| Compound | Symmetry | Case | Method | Remark | Result |
|---|---|---|---|---|---|
| diffusion of the interstitial F in bulk L12 Al3Sc | - | - | r2SCAN | not checked against measurements | migration energy barrier 0.59 eV |
| cubic HfC | Fm-3m, No. 225 | interstitial zinc (Zn_i) diffusion | RPBE on r2SCAN geometries | not checked against measurements | activation energy for migration in three dimensions 1.59 eV; formation energy of the highest transition state for Zn migration, referenced to bulk Zn 7.97 eV |
| diffusion of the interstitial B in bulk CsCl-type RhAl | - | - | RPBE | not checked against measurements | migration energy barrier 0.59 eV |
| diffusion of the interstitial O along the Σ7 (321)[-111] symmetric tilt grain boundary in CsCl-type NiAl | - | - | PBEsol | not checked against measurements; some host atoms leave their sites in the lowest form | migration activation energy Ea,m parallel to [-111] 0.39 eV; migration activation energy Ea,m parallel to [1-45] 1.37 eV; lowest-direction migration energy relative to bulk 0.24 eV; migration barrier in the easiest direction minus the bulk's, plus the segregation energy -1.09 eV |
| hexagonal NbSi2 | P6_222, No. 180 | interstitial beryllium (Be_i) diffusion | optB86b-vdW on r2SCAN geometries | not checked against measurements | energy barrier for migration parallel to [100] 1.67 eV; activation energy for migration in three dimensions 1.99 eV; formation energy of the highest transition state for Be migration, referenced to bulk Be 2.92 eV |
| hexagonal Zr | P6_3/mmc, No. 194 | interstitial iron (Fe_i) diffusion | RPBE on r2SCAN geometries | not checked against measurements; activation energies built on it missed their lab check | energy barrier for migration parallel to [001] 0.34 eV; activation energy for migration in three dimensions 0.36 eV |
| NiSi2 | Fm-3m | In migration by the vacancy mechanism, on Si's site, paired with a vacancy of Si | RPBE on r2SCAN geometries | not checked against measurements; an upper bound; activation energies built on it missed their lab check | activation energy for migration in three dimensions 1.21 eV; highest saddle-point energy for solute jumps, relative to the most stable solute–vacancy pair 0.41 eV |
| tetragonal TiAl3 | I4/mmm, No. 139 | vacancy-mediated potassium diffusion, on Al's site, paired with a vacancy of Al | PBEsol on r2SCAN geometries | not checked against measurements; activation energies built on it missed their lab check | in-plane migration barrier, (001) plane 1.69 eV; upper bound on the migration barrier for three-dimensional diffusion 2.28 eV; highest saddle-point energy for solute jumps, relative to the most stable solute–vacancy pair 1.69 eV |
| CaF2 | Fm-3m | Co migration by the interstitial mechanism, path: the lowest for long-range travel, charge +1 | PBEsol | not checked against measurements | Em 1.66 eV; activation volume for migration (positive when the barrier increases with pressure) 14.1 Å^3 |
| IrAl | Pm-3m | Fe migration by the vacancy mechanism, on Ir's site, paired with a vacancy of Ir | r2SCAN | not checked against measurements; the ideal crystal is unstable in this method; an upper bound; activation energies built on it missed their lab check | activation energy for migration in three dimensions 4.88 eV; highest saddle-point energy for solute jumps, relative to the most stable solute–vacancy pair 2.98 eV |
| RuTi | Pm-3m | Cr migration by the vacancy mechanism, on Ru's site, paired with a vacancy of Ru | optB86b-vdW on r2SCAN geometries | not checked against measurements; an upper bound; activation energies built on it missed their lab check | activation energy for migration in three dimensions 4.06 eV; highest saddle-point energy for solute jumps, relative to the most stable solute–vacancy pair 3.47 eV |
| cubic InP | F-43m, No. 216 | vacancy-mediated beryllium diffusion on the indium sublattice, path: the lowest for long-range travel, charge -4 | PBEsol | the pair may not be bound | Em 2.08 eV |